DFT results

compound & space group & method & calculated E_g^dir [eV] & calculated E_g^SOC [eV] & calculated SOC-corrected minimum direct gap [eV] \\
\hline
Ba₂PtO₃ & Immm, no. 71 & HSE & 1.93 & 1.71 & 1.78 \\